First-principles data

According to DFT-PBEsol, rhombohedral SnU [R$\bar{3}$m, No. 166] (remark: without LO-TO splitting) has a highest zone-center phonon frequency of 152 cm-1. At the r2SCAN+D3(BJ) level, monoclinic C$_{20}$H$_{18}$ [C2, No. 5] (at 1.5 gigapascals) (remark: without LO-TO splitting) shows a highest zone-center phonon frequency of 3203 cm-1. At the DFT-PBEsol level, hexagonal Sn$_2$Rh$_3$Ba [P6/mmm, No. 191] (remark: without LO-TO splitting) shows a highest zone-center phonon frequency of 246 cm-1. According to MACE-MPA-0 (machine-learned potential), tetragonal RuCrV$_4$ [P4/mmm, No. 123] (remark: without LO-TO splitting) has a highest zone-center phonon frequency of 317 cm-1. At the DFT-PBEsol level, trigonal Al$_2$In$_4$NAs$_5$ [P3m1, No. 156] (remark: without LO-TO splitting) shows a highest zone-center phonon frequency of 686 cm-1. At the MACE-MPA-0 (machine-learned potential) level, B2 IrAl [Pm-3m] (at 16 GPa) (remark: without LO-TO splitting) shows a highest zone-center phonon frequency of 307 cm-1. At the SevenNet-0 (machine-learned potential) level, orthorhombic Nb$_6$ZrHfN$_8$ [Fmmm, No. 69] (remark: without LO-TO splitting) shows a highest zone-center phonon frequency of 573 cm-1. According to MACE-MPA-0 (machine-learned potential), orthorhombic SnBi$_2$Cu$_2$O$_4$SeS [Cmcm, No. 63] (remark: without LO-TO splitting) has a highest zone-center phonon frequency of 528 cm-1. According to DFT (LDA), tetragonal HgCuLiSiS$_4$ [I$\bar{4}$, No. 82] (remark: without LO-TO splitting) has a highest zone-center phonon frequency of 531 cm-1. At the DFT-r2SCAN level, eta-UO$_3$ (remark: without LO-TO splitting) shows a highest zone-center phonon frequency of 796 cm-1. According to MACE-MPA-0 (machine-learned potential), tetragonal Cu$_7$W [I4/mmm, No. 139] (remark: without LO-TO splitting) has a highest zone-center phonon frequency of 225 cm-1. At the PET-OMAD-S (machine-learned potential) level, rhombohedral MoLuN$_2$ [R$\bar{3}$m, No. 166] (remark: without LO-TO splitting) shows a highest zone-center phonon frequency of 626 cm-1. According to PET-MAD-S 1.6 (machine-learned potential), hexagonal BiNaCs$_2$ [P6$_3$/mmc, No. 194] (remark: without LO-TO splitting) has a highest zone-center phonon frequency of 126 cm-1. At the EAM (force field) level, TaMo [Pm-3m] (remark: without LO-TO splitting) shows a highest zone-center phonon frequency of 174 cm-1. According to PET-OMat-S+D3(BJ) (machine-learned potential), cubic NbNaO$_3$ (at 4 gigapascals) (remark: without LO-TO splitting) has a highest zone-center phonon frequency of 559 cm-1. At the DFT-PBEsol level, trigonal Pb$_3$H$_4$Br$_2$ [P$\bar{3}$m1, No. 164] (remark: without LO-TO splitting) shows a highest zone-center phonon frequency of 781 cm-1.